DFT results

junction between LaAlₓSc₁₋ₓO₃ (x = 0.5) and potassium niobate grown on NaTa₀.₇₅Nb₀.₂₅O₃(001); a dielectric-dependent hybrid with spin–orbit coupling (remark: this method failed a lab check: barrier for electrons); conduction-band offset (KNbO₃ minus LaAl₀.₅Sc₀.₅O₃) -3.537 eV
junction between AlₓGa₁₋ₓAs (x = 0.75) and germanium grown on Cd₀.₁₈₇₅Mg₀.₈₁₂₅S(110); HSE06 with spin–orbit coupling (remark: this method failed a lab check: barrier for electrons); conduction-band offset (Ge minus Al₀.₇₅Ga₀.₂₅As) -0.262 eV